When PH₃ on a fluorinated rutile SnO₂(110) slab with 4.7 terminal and 4.7 bridging F per square nanometre (coverage 0.78 × 10¹⁴ cm⁻², molecular state) is calculated with r2SCAN+rVV10 (remark: at best metastable, as a reacted form is lower in r2SCAN+rVV10), the shortest non-bonded adsorbate P to surface Sn distance is 3.77 Å and the largest Δr(P–H) upon adsorption is -0.012 Å.